{"compound": "hydroxylated monoclinic HfO2 (-111) facet with 2.3 terminal OH and 2.3 μ-OH groups per nm²", "system": "C atom (in C10H24N3W; bonded to N and 3 C; C-N 1.50 Å, C-C 1.53 to 1.54 Å) of the adsorbed product of the step O-H* + W(NtBu)2(NMe2)2 → O-W(NtBu)2(NMe2)* + HNMe2, adsorption density 0.76 nm⁻²", "method": "PBEsol ΔSCF on r2SCAN+rVV10 geometries", "remark": "its lab check passed, but had no case like this; the product may have lower forms", "core-level C 1s binding energy (from the vacuum level of the adsorbate-free surface, calibrated to one measured line) [eV]": 290.66}
{"compound": "amorphous In-Ga-Zn-O (In:Ga:Zn = 1:4:1)", "system": "O atom (bonded to 1 In, 2 Ga and 1 Zn; 2.57 Å from the defect) at an O vacancy holding one H (charge -1; as H on metal; the missing O was bonded to 2 Ga; nearest metals Ga at 1.9 Å, Ga at 2.3 Å, Zn at 2.6 Å, Ga at 2.9 Å and Zn at 3.0 Å)", "method": "r2SCAN meta-GGA", "remark": "not checked against measurements; a learned potential made the glass; metals trap two of the electrons, and in HSE06 such forms are almost never as stable as charge +1; without the cell's charged background, about 0.2 eV higher per unit of positive charge; with the core hole its sign may differ", "initial-state O 1s binding-energy shift (relative to its element's mean in the defect-free film) [eV]": 0.12, "initial-state O 1s binding-energy shift (relative to the same atom without the defect) [eV]": 0.09}